First-principles data

Calculations on RbAgCuF6 (C2/c) with r2SCAN meta-GGA yield a D_calc of 4.46 g/cc, a decomposition energy (negative if stable) of 5 meV/atom and an E_coh per atom of 3.33 eV atom⁻¹.
Calculations on Co2NiO6 (#12) with r2SCAN+U yield a largest atomic magnetic moment of 1.02 Bohr magnetons, a magnetization of 0.00 T and an energy of the lowest non-ferromagnetic order relative to the ferromagnetic state of -17 meV per magnetic atom.
Calculations on LiSeO3F (P1) with r2SCAN meta-GGA yield a modulus of rigidity (G) of 3.4 GPa and a Young's modulus of 8 GPa.
With r2SCAN meta-GGA, we obtain for CaCdB2O5 (P-1) a ΔE_f of -2.6 eV atom⁻¹.